Crystal, Symmetry, Functional, "⟨dNN⟩ (Sr site, 8-fold coordination) [Å]"
monoclinic SrGa2As2, No. 14, DFT (PBEsol), 3.246